Calculated properties

r²SCAN gives hafnium manganese germanide (HfMnGe) in Pnma, no. 62 a spin-spiral stabilization energy relative to the most stable collinear configuration of 0.0 meV per magnetic atom, a turn angle per unit length of the magnetic spiral of 0 ° per nm and a deviation from collinearity of the nearest mutually rotated spins in the spin spiral of 0.00 °.
r²SCAN gives cobalt gallium boride (CoGaB) in I4/mmm, no. 139 a ρ_calc of 7.39 g/cm^3, an E_compound − E_competing phases of 246 meV/atom, an energy of cohesion of 4.55 eV atom⁻¹ and a density of states at the Fermi energy of 0.34 per eV per atom.
r²SCAN predicts that hafnium vanadium germanide (Hf6V2Ge) in P1, no. 1 has a ρ_calc of 11.81 g/cm^3, an E_compound − E_competing phases of 62 meV/atom, an energy of cohesion of 5.89 eV atom⁻¹ and a density of states at the Fermi energy of 0.75 per eV per atom.
r²SCAN gives cerium europium erbium nitride (Ce3EuErN5) in P2_1/m, no. 11 a cell volume per atom of 15.9 Å³/atom.
r²SCAN predicts that TiFeGa intermetallic in Pnma, no. 62 has a total magnetic moment per atom of 0.58 μB per atom.
r2SCAN+rVV10 gives AlTe in P63/mmc a cell volume per atom of 31.4 Å³/atom.
r2SCAN+rVV10 predicts that Be4SnS4 in R-3m has a cell volume per atom of 16.0 Å³/atom.
r²SCAN predicts that GaTi2SiN5 in P2/c, no. 13 has a formation energy from the elements of -1.25 eV atom⁻¹.
r2SCAN+DMFT at 600 K with a fixed double counting, paramagnetic predicts that Ti4Mn5Al intermetallic in P4/m, no. 83 (double counting: fixed, bands: r2scan, kelvin: 600) has a charge gap of the paramagnetic DMFT solution of 0.0 eV, a largest long-lived local moment along one axis in paramagnetic DMFT of 1.13 μ_B and a largest instantaneous local magnetic moment along one axis from DMFT of 2.21 μ_B.
HSE gives RbSrSi2NH6F22 in P1 a computed direct band gap of 6.83 eV.
r2SCAN+U+rVV10 predicts that (H3O)Fe2O(AsF5)(AsF6)3F2 in C2/m has a maximum local magnetic moment of 3.75 μ_B, a saturation magnetization of 0.00 T and an energy of the lowest non-ferromagnetic order relative to the ferromagnetic state of -227.7 meV per magnetic atom.
r²SCAN predicts that the (001) surface of SnGeS2 in P21 has an IP of 5.79 eV.
HSE gives gadolinium ruthenium oxide (GdRuO4) in Pca2_1, no. 29 a computed energy gap of 2.58 eV.
r²SCAN predicts that Ba3RuO5 in P21/m has a cell volume per atom of 16.7 Å³/atom.
r²SCAN predicts that Au2RuO6 in P42/nnm has a cell volume per atom of 12.8 Å³/atom.
r2SCAN+rVV10 predicts that nickel indium antimonide (NiIn2Sb3) in P2, no. 3 has a cell volume per atom of 28.5 Å³/atom.
r2SCAN+rVV10 gives Ni3In2Bi5 intermetallic in C2/m, no. 12 a cell volume per atom of 23.8 Å³/atom.
r2SCAN+rVV10 gives CsNa2SbSe4 in I-42m, no. 121 a total magnetic moment per atom of 0.00 μB per atom.
GGA-PBEsol predicts that CoPd3S in R-3c has a cell volume per atom of 13.3 Å³/atom.
r2SCAN+U predicts that copper vanadium fluoride (CuVF4) in Immm, no. 71 has a cell volume per atom of 11.9 Å³/atom.
HSE06+D3 gives HfTe2O5F2 in Cmme, no. 67 a total magnetic moment per atom of 0.00 μB per atom.
r²SCAN gives titanium rhenium boride (Ti2ReB3) in Pnma, no. 62 a formation energy from the elements of -0.87 eV atom⁻¹.
r²SCAN gives YGe3N5 in P-6m2, no. 187 a total magnetic moment per atom of 0.00 μB per atom.
r²SCAN gives MnCr2VTe4 in P-1 a shear modulus of 28 GPa and a Young modulus of 71 GPa.